H_i defect in amorphous In-Sn-Zn oxide, cation ratio In:Sn:Zn = 1:1:1 (mean over samples, E_F = E_c, versus ½H₂) was studied in HISS (remark: a learned potential made the glass; not checked against measurements), where its site-minimum formation energy, charge +1 equals -1.27 eV and its defect formation energy at the lowest-energy site (q = -1, only the hydride counted for q = -1) equals 0.54 eV.